Cu1 Ga1 Ir1 Mg1 (I-4m2) was studied in PET-MAD-S 1.6 (machine-learned potential), where its formation energy equals -0.37 eV/atom.

Zr2Nb3Cr (R-3m) was studied in GGA-PBEsol, where its formation energy equals 0.06 eV/atom.